Computed values

conversion of [WO₂(OH)₂(H₂O)₂] to [WO₂(C₆H₅O)(OH)(H₂O)₂] in water with uptake of C₆H₆O and release of H₂O, ligand, in any protonation state: phenolate by PBE0-D3(BJ)/SMD//B3LYP-D4 with 12 explicit outer waters (remark: not checked against measurements, and ωB97M-V/SMD's mean absolute error on binding constants is 1.8 log units) => logarithm of the equilibrium constant (log_10 K) at 25 °C 1.2
aqueous-phase conversion of [HfCl₃(OH)(H₂O)₂] to [HfCl₄(H₂O)₂] with uptake of Cl⁻ and H⁺ and release of H₂O by ωB97M-V/SMD//B3LYP-D4 with 12 explicit outer waters plus a DLPNO-CCSD(T) correction found without them (remark: not checked against measurements, and ωB97M-V/SMD's mean absolute error on binding constants is 1.8 log units) => logarithm of the equilibrium constant (log_10 K) at 25 °C -0.6
conversion of [Hf(C₂O₄)(OH)₂(H₂O)₃] to [Hf(C₂O₄)₂(H₂O)₄] in water with uptake of C₂H₂O₄ and release of H₂O, ligand, in any protonation state: oxalate by ωB97M-V/SMD//B3LYP-D4 with 12 explicit outer waters (remark: not checked against measurements, and ωB97M-V/SMD's mean absolute error on binding constants is 1.8 log units) => logarithm of the equilibrium constant (log_10 K) at 25 °C 12.7, standard Gibbs free energy of reaction at 25 °C -72.5 kJ mol⁻¹
aqueous-phase reaction [Zr(OH)₂(H₂O)₆]²⁺ + C₂H₂O₄ → [Zr(C₂O₄)(H₂O)₆]²⁺ + 2 H₂O, ligand, in any protonation state: oxalate by r2SCAN-D4/SMD//B3LYP-D4 with 12 explicit outer waters (remark: not checked against measurements, and ωB97M-V/SMD's mean absolute error on binding constants is 1.8 log units) => logarithm of the equilibrium constant (log_10 K) at 25 °C 7.6
conversion of [WO₂(OH)₂(H₂O)₂] to [WO(O₂)(OH)₂(H₂O)₂] in water with uptake of H₂O₂ and release of H₂O, ligand, in any protonation state: peroxide by r2SCAN-D4/SMD//B3LYP-D4 with 12 explicit outer waters (remark: not checked against measurements, and ωB97M-V/SMD's mean absolute error on binding constants is 1.8 log units) => logarithm of the equilibrium constant (log_10 K) at 25 °C 4.3
conversion of [MoOF₂(OH)(H₂O)₂] to [MoOF₃(H₂O)₂] in water with uptake of HF and release of H₂O by r2SCAN-D4/SMD//B3LYP-D4 with 12 explicit outer waters (remark: not checked against measurements, and ωB97M-V/SMD's mean absolute error on binding constants is 1.8 log units) => logarithm of the equilibrium constant (log_10 K) at 25 °C 2.6
aqueous-phase conversion of [Hf(OH)₄(H₂O)₂] to [HfCl(OH)₃(H₂O)₂] with uptake of Cl⁻ and H⁺ and release of H₂O by ωB97M-V/SMD//B3LYP-D4 with no outer waters and a literature proton hydration energy (remark: not checked against measurements, and ωB97M-V/SMD's mean absolute error on binding constants is 8.1 log units) => logarithm of the equilibrium constant (log_10 K) at 25 °C 9.2, standard Gibbs free energy of reaction at 25 °C -52.8 kJ mol⁻¹
the aqueous equilibrium [NbO(OH)3(H2O)2] + H2O2 ⇌ [NbO(O2)(OH)(H2O)3] + H2O, ligand, in any protonation state: peroxide by r2SCAN-D4/SMD//B3LYP-D4 with 12 explicit outer waters (remark: not checked against measurements, and ωB97M-V/SMD's mean absolute error on binding constants is 1.8 log units) => logarithm of the equilibrium constant (log_10 K) at 25 °C 8.4